Simulation summary

At the r2SCAN+rVV10 level, V_Mg⁰ in Ga2Mg3Se6 (C2) shows a change of the net moment by a vacancy of 2 μB.
At the r²SCAN level, V_Mn⁰ in Pt2MnTi (P4/mmm) shows a change of the net moment by a vacancy of -3.16 μB.
At the r²SCAN level, V_O⁰ in C12A7 electride (Ca6Al7O16) shows a change of the net moment by a vacancy of 0.00 μB.
According to r2SCAN+rVV10, a neutral W vacancy in Ag2WSe4 (I-42m) has a change of the net moment by a vacancy of 0.00 μB.
At the r2SCAN+rVV10 level, V_Te⁰ in AlCdCuTe3 (Cm) shows a change of the net moment by a vacancy of 0.00 μB.
According to HSE, V_Se⁰ in pyrite-type MgSe2 (Pa-3) has a change of the net moment by a vacancy of 0.00 μB.
At the r²SCAN level, a neutral Cu vacancy in CuHg2AlSe4 (I-4) shows a change of the net moment by a vacancy of 0.00 μB.
According to r²SCAN, V_Cr⁰ in CrYO4F (C2/m) has a change of the net moment by a vacancy of 0.00 μB.
At the r2SCAN+rVV10 level, V_O⁰ in YBa7O8 (Fm-3m) shows a change of the net moment by a vacancy of 0.00 μB.
According to r²SCAN, V_N⁰ in Ti4HfN4 (I4/m) has a change of the net moment by a vacancy of 0.00 μB.
At the r2SCAN+U level, V_O⁰ in RuZnO4 (P2/c) shows a change of the net moment by a vacancy of 0.00 μB.
According to r2SCAN+rVV10, V_Sb⁰ in Rh2NaSb (Fm-3m) has a change of the net moment by a vacancy of 0.00 μB.